Calculated properties

When the reaction RuCp2 → C10H9Ru* + H* (by C-H scission, on the surface's metal atoms; RuCp2 = bis(cyclopentadienyl)ruthenium) at a full inhibitor layer of trimethoxy(propyl)silane (bound by Si(nPr)(OMe)3 → SiC5H13O2* + CH3O*; 1.7 per nm²) on clean TiN(100) surface (1.78 nm² surface unit cell, gas-phase pressure of 10 Pa) is calculated with transition-state theory on optB88-vdW//r²SCAN+rVV10 (remark: not checked against measurements; no saddle was found; the products lie above the transition state; with estimated vibrations), the log10 of the reaction probability per impingement at T = 250 °C is -18.4. We ran transition-state theory on r²SCAN+rVV10 on the reaction TiCl4 → TiCl2* + Cl* + Cl* (in which further bonds part too) on clean W(110) (1.13 nm² surface unit cell, gas-phase pressure of 10 Pa) (remark: this method missed its lab check on sticking probabilities; an upper limit; no saddle was found) and found that its log10 of the reaction probability per impingement at T = 250 °C is 0.0. We ran transition-state theory on optB88-vdW//r²SCAN+rVV10 on the reaction Mo(NtBu)2(NMe2)2 → Mo(NtBu)2(NMe2)* + NMe2* (Mo(NtBu)2(NMe2)2 = bis(tert-butylimido)bis(dimethylamido)molybdenum) at a full inhibitor layer of 3-hexyne (bound by hexyne → C6H9* + ½ H2; 3.3 per nm²) on bare Mo(110) (1.54 nm² cell, gas at 10 Pa) (remark: not checked against measurements; from a constrained structure, not a true saddle; with estimated vibrations) and found that its log10 of the reaction probability per impingement at T = 250 °C is -38.4.